Calculated properties

r2SCAN on HSE06 geometries predicts that a S_C-S_C pair in 4H-silicon carbide (4H polytype, charge +1, spin 1/2, on the hexagonal site of C and the quasi-cubic site of C, about Cs symmetry, nucleus: Si with 4 C at 1.88 to 1.89 Å, 2.71 Å from the atom with the most spin) (remark: the isotropic part lacks core polarization) has an isotropic ²⁹Si hyperfine coupling a of 7.50 MHz and an axial ²⁹Si hyperfine coupling b (A∥ = a + 2b) of -1.56 MHz.